Formula; Symmetry; Case; Method; Remark; Result
bare monoclinic ZrO2(-111); -; reaction Zr(NMe2)4 → Zr(NMe2)3* + NMe2* (dissociative adsorption), 1.33 nm² cell; r2SCAN+rVV10; "other bonds change too; the saddle covers only a later part of the step"; outward dipole moment of the cell at the transition state relative to the unreacted surface 0.38 e Å
hydrogen-passivated Si(100)-2×1 surface with a single H on every dimer atom; -; "N atom (in C5H12CuNO; bonded to 3 C and Cu) of the adsorbed product of the step Si-H* + Cu(dmap)2 → Si-Cu(dmap)* + Hdmap (dmap = 1-dimethylamino-2-propoxo), adsorbed at a surface density of 0.85 × 10¹⁴ per cm²"; PBEsol ΔSCF on r2SCAN+rVV10 geometries; "its lab check passed, but had no case like this; the product may have lower forms"; EB(N 1s) (adsorbate-free surface E_vac = 0, calibrated to one experimental line) 404.82 eV
clean Cu(111) surface; -; intact adsorbed InCl3, adsorbed at a surface density of 1.14 × 10¹⁴ per cm²; r2SCAN on r2SCAN+rVV10 geometries; at best metastable, as a reacted form is lower; Φ (with adsorbate) 5.34 eV
PCl3(ads) on bare monoclinic-phase HfO2(-111); -; coverage 0.76 per nm², reacted: split into PCl2 (on Hf and O) and Cl (on Hf), 1 P-Cl bond opened; r2SCAN+rVV10; "not checked against measurements; other products may be lower"; reactive adsorption energy from the gas (negative if exothermic) -3.11 eV
H diffusion along the coincidence interface of Mo(110) with N-terminated wurtzite AlN(000-1); -; 6:5 coincidence cell, rotation angle 19.5°, AlN strained by 1.4% and -0.6%; RPBE; "the same calculation in r2SCAN missed its lab check; an idealized interface"; "hydrogen interstitial migration energy in the [-111] direction 0.67 eV; hydrogen interstitial migration energy in the [1-12] direction 0.67 eV"
amorphous Ga-Zn oxide (Ga:Zn = 1:1); -; "Zn atom (bonded to 3 O and 1 H; to 4 O without the defect; 1.82 Å from the defect) at an O vacancy holding two H (charge 0; as two H on metals; the missing O was bonded to 1 Ga and 2 Zn; nearest metals Ga at 1.8 Å, Zn at 2.0 Å, Zn at 2.1 Å, Zn at 2.8 Å and Zn at 3.7 Å)"; HSE06 on r2SCAN geometries; "such values missed their lab check; a learned potential made the glass"; ⁶⁷Zn NMR quadrupolar coupling parameter C_Q -24.0 MHz
hexagonal Pd2 Si1; P-62m; Fe2P-type, uniaxial tension along [10-10], other stress components relaxed; PBEsol; past the first instability in r2SCAN; "tensile Cauchy stress σ at a strain of 35% 14.6 GPa; tensile Cauchy stress σ at a strain of 37.5% 15.0 GPa; tensile Cauchy stress σ at a strain of 40% 15.5 GPa; tensile Cauchy stress σ at a strain of 42.5% 16.3 GPa; tensile Cauchy stress σ at a strain of 45% 17.2 GPa; tensile Cauchy stress σ at a strain of 47.5% 17.9 GPa"
H/ZrN(100) with 7.2 H atoms nm⁻² adsorbed on the originally clean surface; -; reaction 1/2 H2(g) → H(surface), 0.84 nm² slab cell; rev-vdW-DF2//r2SCAN+rVV10; "not checked against measurements; a rebuilt layer, which a real surface needn't reach"; "coverage-averaged reaction energy, 0 → this coverage 0.02 eV; ΔEr averaged over the coverage interval starting at 4.8 nm⁻² and ending at this coverage 0.04 eV"
the reaction Rh(EtCp)(cod)* → Rh(cyclo[CH2CH2CHCHCH2CHCHCH])(EtCp)* + H* on Rh(111) precovered with 10.2 H per nm²; -; 1.57 nm² cell, cod: 1,5-cyclooctadiene; harmonic transition-state theory on rev-vdW-DF2; "this method missed its lab check on clean surfaces' barriers; any barrier to entering the layer is left out; may be too fast, as any rise to the separated fragments isn't counted"; log10(reaction probability per collision from the gas) at 300 °C, site blocking by the layer ignored 0.0
amorphous In-Ga oxide (In:Ga = 2:1); -; "O atom (bonded to 3 In and 1 Ga; 3.35 Å from the defect) at interstitial H (charge +1; as a hydroxyl; nearest metals In at 2.5 Å, In at 2.6 Å, In at 2.8 Å, Ga at 2.8 Å and In at 3.1 Å)"; r2SCAN; "such values missed their lab check; a learned potential made the glass"; "C_Q (e²qQ/h) of ¹⁷O 3.77 MHz; quadrupolar asymmetry parameter ηQ 0.26"
gas-phase conversion of MoBr4 to Mo(NH2NH)Br3 via protonolysis by N2H4 with release of HBr; -; -; ωB97X-D3(BJ); -; "Mo-N distance (new bond, first product) 1.91 angstrom; Mayer bond order of the first product's new molybdenum–nitrogen bond 1.48; charge on Mo in the first product from Hirshfeld population analysis 0.53 e; new H–Br bond length in the second product 1.42 angstrom; H-Br Mayer BO (bond formed, product 2) 0.99"
substitutional N on an O site near the amorphous HfO2/amorphous In3GaZn2O8 interface; -; 2.6 Å into the amorphous In3GaZn2O8 from interface 1, at a site bonded to 3 In + 1 Zn, Fermi level at the VBM of amorphous In3GaZn2O8, against N2 molecules and O2 molecules; r2SCAN; "one site in one model; includes a wider rearrangement of the stack; not converged with the cell's size; its depth differs with its charge; not checked against measurements"; "E_form(q = +5) 0.66 eV; E_form(q = +4) 1.26 eV; E_form(q = +3) 2.38 eV"
low-cristobalite SiO2(101) covered with OCH3 at an areal density of 4.9 nm⁻²; -; "N atom (in NH2; bonded to 2 H, and to C of the surface; accepting an H bond from O, donating an H bond to O) of reacted NH3 (split into CH5N (with CH3 from the slab, with no bond to the surface) and H (on O)), adsorbed at a surface density of 0.61 × 10¹⁴ per cm²"; PBEsol ΔSCF on r2SCAN+rVV10 geometries; "not checked against measurements; other products may be lower"; nitrogen 1s core-electron binding energy shift (ΔCEBE) from N bonded to 3 H in gaseous NH3 -1.08 eV
cubic Al3 Ga1 P4; P-43m; Ge atom occupying a Ga lattice site (Ge(Ga)), ordered alloy; HSE06; this method missed its lab check; "E(+1/0) - E_VBM 2.13 eV; E_CBM - E(+1/0) 0.18 eV"
H2O2/HF oxidation of the Ge-Ge bond in Ge(GeH3)3-GeH3, a cluster model of germanium, in water; -; 3 extra explicit H2O, preassociated etchant at 1 mol/L, concerted oxidation; ωB97M-V/C-PCM//B3LYP-D4; "this method missed its lab check; B3LYP-D4 and ωB97M-V disagree, so the saddle may be misplaced; probably too high, as this functional overestimates saddles with a long O-O bond; ωB97M-V's barriers for Ge and SiGe are far above those from measured etch rates"; "ΔG‡ at 25 °C (maximum rise in G from the reactants or any prior minimum) 174.1 kJ/mol; per-bond log10 TST rate (rate in s⁻¹) for 1 M preassociated etchant at T = 25 °C -17.7"
tetragonal rutile SnO2; -; Pd atom occupying a Sn lattice site (Pd(Sn)), N↑ − N↓ equivalent to 0 μB at q = 0 and 1 μB at q = -1; HISS; such values missed their lab check; "ΔE_rel at q = 0, initial geometry q = -1 1.20 eV; Huang–Rhys factor in charge state 0, starting from the geometry of charge state -1 20; 1D effective phonon energy ħΩ, charge 0, 0/-1 CCD 57 meV; ΔE_rel at q = -1, initial geometry q = 0 1.23 eV; Huang–Rhys factor in charge state -1, starting from the geometry of charge state 0 22; 1D effective phonon energy ħΩ, charge -1, 0/-1 CCD 50 meV"
gaseous CuH(CH3O)Cp; -; -; ωB97X-D3(BJ); a species has a lower, rearranged form; magnitude of the dipole moment 2.66 D
elementary step HI_ad → H_ad + I_ad on the Ir(111) surface in the presence of 2.9 coadsorbed CH2CHCH2 per nm²; -; slab cell with a surface area of 1.03 nm²; harmonic transition-state theory on optB88-vdW//rev-vdW-DF2; "the same calculation in rev-vdW-DF2 missed its lab check on clean surfaces' barriers; an adsorbed state may be short-lived; no saddle, as the path falls straight to the products"; "log10 k_fwd (s⁻¹) at 200 °C 12.2; log10 k_fwd (s⁻¹) at 300 °C 12.4; log10 k_fwd (s⁻¹) at 400 °C 12.5"
silicon–hydrogen bond cleavage by the HF2⁻ ion in water for silicon modeled as a Si(SiH3)3-H cluster; -; 6 extra explicit H2O, [etchant] = 1 M, associative pathway; r2SCAN-D4/SMD//B3LYP-D4; this method missed its lab check; "relative Gibbs energy of the pre-reactive complex (25 °C, separated reactants as zero) 28.5 kJ/mol; ΔG‡(TS1) vs. separated reactants (Si–F formation, 25 °C) 84.7 kJ/mol; ΔG(INT) vs. separated reactants (adduct, 25 °C) 71.0 kJ/mol; Gibbs free energy of TS2 (Si–H cleavage and 2 H transfers) relative to the separated reactants at 25 °C 94.6 kJ/mol; ΔGPC relative to isolated reactants (T = 25 °C) -16.3 kJ/mol"
pristine MgO(100); -; ordered monolayer of the sulfonic acid C10H5F17O3S (R-SO3H → RSO3* + H*, R = 1H,1H,2H,2H-perfluorodecyl, H* on a surface anion), areal density 3.25 nm⁻², 2-molecule supercell; rev-vdW-DF2; -; "number of gauche dihedrals in the tail chains 0 per cell; mean number of surface anchoring bonds 3 per molecule; mean bond length between adsorbate O and surface Mg 2.25 angstrom"
pristine anatase TiO2(101); -; "Si atom (in Cl2HSi; bonded to H and 2 Cl, and to O of the surface) of reacted SiHCl3 (split into Cl2HSi (on O and Ti) and Cl (on Ti)), adsorbed at a surface density of 0.86 × 10¹⁴ per cm²"; r2SCAN ΔSCF on r2SCAN+rVV10 geometries; "not checked against measurements; other products may be lower"; "Si 2p3/2 BE relative to that of Si coordinated to H and 3 Cl in SiHCl3 vapor -1.35 eV; initial-state Si 2p3/2 core-level shift vs. Si bonded to H and 3 Cl in gas-phase SiHCl3 -0.08 eV; final-state (screening) contribution to the Si 2p3/2 binding-energy shift relative to Si bonded to H and 3 Cl in gaseous SiHCl3 -1.27 eV"
MoB; I41/amd; (101) top surface, current along [010], single crystal with fully diffuse surfaces; r2SCAN + a Boltzmann size-effect model; "not checked against measurements; its bulk resistivity comes from a calculation that missed its lab check"; "resistivity of a 5 nm wide square wire at 295 K 30.2 μΩ cm; resistivity of a 10 nm wide square wire at 295 K 21.0 μΩ cm; resistivity of a 20 nm wide square wire at 295 K 16.3 μΩ cm"
Sn substituting for Ti at the (131) twin boundary in C54 TiSi2; -; one solute atom per 0.73 nm², with a the shortest axis and c the longest; PBEsol; "not checked against measurements; may depend strongly on the coverage"; change in ideal work of separation per segregant atom, Rice-Wang thermodynamic model, segregant remaining at its as-fractured site (negative if embrittling) -1.32 eV
freestanding AlN thin film with (0001) orientation and 7 cation layers derived from the wurtzite structure (P63mc); -; 2 × 2, OH⁻ and H⁺ adsorbed on the positive and negative faces respectively, 3 of each per cell, 1 Sc for Al per 33 Å² cell in the outermost cation layer on the positive side; r2SCAN on r2SCAN+rVV10 geometries; "not checked against measurements; includes a lasting rearrangement of the host"; solution energy (taking up rock-salt ScN and giving off wurtzite AlN) -0.573 eV per Sc